DFT results

BaIn2PtRh(100) slab (P4/nmm), 4.6 Å film
functional: HISS+SOC
D(E) averaged from about 0.2 eV below to about 0.2 eV above EF: 0.383 states/eV per atom

RuTaTiW(110) slab (P4mm), 13.3 Å film
functional: mTASK
workfunction: 4.0 eV

GaInMgO4 (R3m), neutral magnesium-on-gallium antisite defect, 28-atom cell
functional: DFT-r2SCAN
total spin moment ms of the cell: 0.999 Bohr magnetons
max. atomic spin moment ms: 0.513 Bohr magnetons

BiSn3Te4(10-10) slab (R-3m), 6.6 Å film
functional: DFT (LDA)
remark: doubtful
workfunction: 4.3 eV

O2Ta(010) slab (P21/c), 4.8 Å film
functional: optB88-vdW
EA: 4.4 eV

InRhF6 (R-3), Mn substituting for Rh, 1 in 4
functional: WC
max. atomic spin moment ms: 3.608 Bohr magnetons

AlGaLa4Ru4 (C2)
functional: MACE-MPA-0 (machine-learned potential)
arithmetic mean of the Voigt and Reuss shear moduli: 19.43 GPa
Young's modulus E in the Hill approximation: 54.20 GPa
highest zone-center phonon frequency of the computed cell: 306.4 cm-1
energy of mixing ΔE_mix (reference states: La2Ru2Al and La2Ru2Ga, both in space group C2/c): -1.387 meV atom⁻¹
Poisson's ratio νH in the Hill approximation: 0.395
longitudinal sound velocity vl (polycrystalline): 3.756 km s⁻¹

AlIn4P5(100) slab (I-4m2), 6.1 Å film
functional: DFT-HSE06
EA: 4.5 eV

Ca2Ge4Ir3Pd (P-4m2)
functional: optB86b-vdW
D(E) averaged from about 0.4 eV below to about 0.4 eV above EF: 0.529 states/eV per atom

Al2CoTi (P4/mmm), neutral aluminum vacancy, 32-atom cell, from the pure elements
functional: DFT-PBEsol
energy of formation: 3.4 eV

BaSbAs2 (C2/m), neutral H interstitial, 32-atom cell, from the pure elements
functional: mBEEF
remark: doubtful: it includes the strain energy of another functional's geometry
energy of formation: 1.0 eV

CaF6Mn (P312), neutral argon interstitial, 24-atom cell
functional: DFT-PBEsol
total spin moment ms of the cell: 9 Bohr magnetons
max. atomic spin moment ms: 2.465 Bohr magnetons